Simulation summary

H2O2 adsorbed on the clean Cu(100) surface, coverage 0.99 per nm², intact
functional: r2SCAN+rVV10
remark: at best metastable, as a reacted form is lower in r2SCAN+rVV10
shortest bond length between an O atom of the adsorbate and an Cu atom of the surface: 2.19 Å
largest O-O bond length change, adsorbed minus free molecule: 0.056 Å
largest O-H bond length change, adsorbed minus free molecule: 0.010 Å

β-silicon nitride, V_Si-H_i pair, net spin 0 μB at charge -1 and 1 μB at charge -2, in a metastable form at charge -1
functional: hybrid DFT (HSE06)
remark: a lower electronic state was found; one charge is never the lowest (negative U); such barriers missed their lab check, and real ones can be far lower
classical hole trapping barrier from configuration-coordinate potential energy curves, defect charge -2 before capture: 0.05 eV
Marcus hole-capture barrier, q = -2: 0.04 eV

Sn adatom on a freestanding InSe monolayer
functional: dielectric-dependent range-separated hybrid r2SCAN
remark: such values missed their lab check
ε(-/0) − E_v: 2.87 eV
E_c − ε(-/0): 0.31 eV
absolute (0/-1) transition level (vacuum level = 0): -4.08 eV

amorphous In-Ga-Zn-O (In:Ga:Zn = 1:3:6), O atom (bonded to 1 Ga and 2 Zn; to 1 Ga and 3 Zn without the defect; 2.10 Å from the defect) at an O vacancy (charge +2; the missing O was bonded to 1 Ga and 2 Zn; nearest metals Zn at 2.3 Å, Zn at 2.4 Å, Zn at 2.9 Å, Ga at 3.0 Å and Ga at 3.1 Å)
functional: DFT (r2SCAN)
remark: such values missed their lab check; a learned potential made the glass; includes a lasting rearrangement of the glass
¹⁷O C_Q: -4.76 MHz
quadrupole asymmetry parameter η: 0.85

amorphous In-Zn-O with In:Zn = 1:3, Zn atom (bonded to 3 O and 1 H; to 4 O without the defect; 1.90 Å from the defect) at an O vacancy holding one H (charge +1; as H on metal; the missing O was bonded to 4 Zn; nearest metals Zn at 1.9 Å, Zn at 2.0 Å, Zn at 2.0 Å, Zn at 3.0 Å and Zn at 3.5 Å)
functional: HSE06 on r2SCAN geometries
remark: such values missed their lab check; a learned potential made the glass
⁶⁷Zn C_Q: -18.0 MHz

bixbyite indium oxide (Ia-3), Ag_In defect, charge +1, spin 1/2, on the In site with 6 O at a mean 2.18 Å, about Ci symmetry, nucleus: Ag with 6 O at 2.04 to 2.24 Å, part of the defect and with the most spin
functional: PBEsol on HSE06 geometries
remark: transition-metal guests' couplings missed their lab check; the orbital term is left out, and may be large
(A_∥ − A_iso)/2 for ¹⁰⁷Ag: -19.2 MHz

amorphous Ga-Zn oxide (Ga:Zn = 5:1), Zn atom (neighbours O at 1.99, 2.01, 2.04, 2.06 and 2.36 Å; nearest metal Ga at 2.97 Å; 3.09 Å from the defect) at interstitial H (charge +1; as a hydroxyl; nearest metals Ga at 2.4 Å, Ga at 2.4 Å, Ga at 2.5 Å, Ga at 2.9 Å and Zn at 3.1 Å)
functional: r2SCAN ΔSCF
remark: not checked against measurements; a learned potential made the glass; without the cell's charged background, about 0.2 eV higher per unit of positive charge
XPS chemical shift ΔE_b of the Zn 2p level relative to its mean in the defect-free film: 0.21 eV

α-cristobalite SiO2(101) terminated by 4.9 non-geminal single silanol groups per nm², reaction O-Ni(C5H5)* + NH3 → O-Ni(NH2)* + CpH (co-reactant's ligand exchange; following O-H* + NiCp2 → O-Ni(C5H5)* + CpH; the grafted Ni is bonded to one O of the surface), 1.63 nm² cell
functional: transition-state theory on rev-vdW-DF2//r2SCAN+rVV10
remark: r2SCAN+rVV10 missed its lab check on barriers; the products lie above the transition state
log10 of the rate in s⁻¹ per unoccupied site for gas-phase reactant at 1 Torr crossing the barrier at 100 °C: -14.6
log10 of the rate in s⁻¹ per unoccupied site for gas-phase reactant at 1 Torr crossing the barrier at 200 °C: -11.1
log10 of the rate in s⁻¹ per unoccupied site for gas-phase reactant at 1 Torr crossing the barrier at 300 °C: -8.8
log10 of the rate in s⁻¹ per unoccupied site for gas-phase reactant at 1 Torr crossing the barrier at 400 °C: -7.2
log10(k/s⁻¹) from the adsorbed state at 100 °C: -14.4
log10(k/s⁻¹) from the adsorbed state at 200 °C: -8.7

polar orthorhombic ZrO2 (space group 29) with cation-site Y at 12.5% and compensating O vacancies on 3.12% of the O sublattice, (001) film at -2% biaxial strain, one quasi-random Zr28Y4O62 cell, single domain, axis 1 the long one and 3 along the polarization as counted from fluorite
functional: DFT (r2SCAN)
remark: not checked against measurements; a more distorted form of the stress-free polar phase is lower; linear only in small strains
C44: 68 GPa
C55: 69 GPa
C66: 108 GPa

SiCl3I adsorbed on Mo/Si-terminated tetragonal MoSi2(110)
functional: RPBE//rev-vdW-DF2
remark: the same calculation in rev-vdW-DF2 missed its lab check on binding energies
harmonic ΔG_ads at 200 °C, 10 Pa: 0.52 eV
harmonic ΔG_ads at 300 °C, 10 Pa: 0.77 eV
harmonic ΔG_ads at 400 °C, 10 Pa: 1.02 eV

V at the Mo(110)/α-quartz SiO2(0001) coincidence interface with O-terminated SiO2, one solute atom per 1.19 nm², matched at 17:6 surface cells, rotated by 4.7°, SiO2 strained by -0.9% and -4.3%
functional: DFT (r2SCAN)
remark: not checked against measurements; an idealized interface, with no sites tried inside the SiO2; the partner has distorted
E_seg,min (from a bulk Mo substitutional site, negative if bound): -0.54 eV

AlSb (F-43m) with Te replacing 3.12% of the Sb atoms (5.4×10²⁰ cm⁻³), periodic array of neutral dopants, at the undoped r2SCAN+rVV10 lattice, no spin-orbit coupling
functional: LAK on r2SCAN geometries
remark: the same calculation in HSE06 missed its lab check
Drude effective mass of the dopant-free host with as many conduction electrons, modelled with rigid bands: 0.415 m0
unscreened Drude plasma frequency of the pure host with equivalent rigid-band electron doping: 1.33 eV

C at an interstitial site near the interface between (0001)-oriented 4H-SiC and its Al2O3 overlayer, 3.1 Å into the amorphous Al2O3 from interface 1, the Si face, (0001), of 4H-SiC against Al2O3, bonded to 1 Al + 2 O at charge +2, bonded to 4 Al at charge -4
functional: hybrid DFT (HSE06)
remark: one site in one model; includes a wider rearrangement of the stack; the defect moves or rebonds away from this site; its depth differs with its charge; this method missed its lab check
0/-3 trap level above the valence band edge of 4H-SiC: 1.73 eV
0/-3 ionization level below the CBM of 4H-SiC: 1.41 eV
thermodynamic transition level ε(0/-3) relative to the valence band maximum of amorphous Al2O3: 3.62 eV
(0/-3) charge transition level below the CBM of amorphous Al2O3: 1.82 eV

PtAl (P213), freestanding 1.22 nm (100) film, 10 atomic layers, both faces Al/Pt-terminated and cut 0.92 Å above the next Al/Pt layer, with 4.2 O atoms/nm² adsorbed in an ordered layer on the top face, 300 K, current along the more conductive in-plane <100> axis, by projection on atomic spheres
functional: DFT (r2SCAN)
relative contribution of adsorbed oxygen to the ballistic conductance: 3.0 %
fraction of the ballistic conductance carried by layer 1 from the top (Al/Pt): 11.0 %
fraction of the ballistic conductance carried by layer 2 from the top (Al/Pt): 10.7 %
fraction of the ballistic conductance carried by layer 3 from the top (Al/Pt): 9.9 %
fraction of the ballistic conductance carried by layer 4 from the top (Al/Pt): 10.0 %
fraction of the ballistic conductance carried by layer 5 from the top (Al/Pt): 8.4 %

gas-phase protolysis PtH(MeCp)(CH3)2 + H2 → PtH2(MeCp)(CH3) + CH4
functional: ωB97X-D3(BJ)
entropy of activation at 298 K and 1 bar (singlet pathway, from separated reactants): -118.2 J/(mol K)
ZPE(TS) − ΣZPE(isolated reactants) for the singlet path: 6.7 kJ mol⁻¹

chlorine diffusing through bulk iridium
functional: RPBE
remark: the same calculation in r2SCAN missed its lab check
E_m of the substitutional Cl–Ir vacancy pair: 2.98 eV